Simulation summary

At the rVV10 level, TiPtSSe3 (P3m1) (on the lattice of ZrPtSSe3) shows a minimum optical phonon frequency ω_min at the Γ point (imaginary modes negative) of 22.53 1/cm.
At the DFT-r2SCAN level, BaNiSnSb (Cmcm) shows a minimum optical phonon frequency ω_min at the Γ point (imaginary modes negative) of 44.60 1/cm.
According to DFT-r2SCAN, CuHg2InTeS3 (P1) has a minimum optical phonon frequency ω_min at the Γ point (imaginary modes negative) of 28.77 1/cm.
According to DFT-r2SCAN, Mg3Ga2O6 (R3m) has a minimum optical phonon frequency ω_min at the Γ point (imaginary modes negative) of 65.67 1/cm, an orientationally averaged electronic relative permittivity εr,∞ of 3.324, a zero-frequency electronic refractive index (directional average) of 1.823 and a double refraction (ne − no) of -0.059.
At the EAM (force field) level, TiCoNiAl (Pmmm) shows a minimum optical phonon frequency ω_min at the Γ point (imaginary modes negative) of -64.70 1/cm.
According to DFT-HSE06, IrGe2 (I4/mcm) has a minimum optical phonon frequency ω_min at the Γ point (imaginary modes negative) of 76.53 1/cm.
At the SevenNet-0 (machine-learned potential) level, Sc3GaN (Pm-3m) shows a minimum optical phonon frequency ω_min at the Γ point (imaginary modes negative) of 113.8 1/cm.
At the PET-MAD-S 1.6+D3(BJ) (machine-learned potential) level, Ag3NbSe4 (P-43m) shows a minimum optical phonon frequency ω_min at the Γ point (imaginary modes negative) of 35.35 1/cm, an orientation-averaged phonon thermal conductivity at 300 K of 0.990 W m-1 K-1 and an isotropic average of the lattice thermal conductivity tensor at 300 K in the absence of isotopic disorder of 0.992 W m-1 K-1.